Q: What does r2SCAN with HSE06 band edges give for a substitutional lithium impurity at the magnesium site in Sr3MgPtO6 (R-3c, rhombohedral) (in the growth environment that most promotes this defect) (remark: further charges may be stable)?
A: The formation energy at the VBM for charge state 0 is 0.20 eV.

Q: What does r2SCAN meta-GGA give for Hf2Au6Zn (C2/m, monoclinic)?
A: The η of the EFG at Hf is 0.51.